Calculated properties

Calculations on aqueous [Pb(C2O4)2]²⁻ (distorted pyramidal, with the ion at the apex, singlet, ligand bound by 4 carboxyl O; ligand, in any protonation state: oxalate) with B3LYP-D4/C-PCM with no outer waters yield a ZPE correction of 131.7 kJ mol⁻¹ and a CN(Pb) of 4.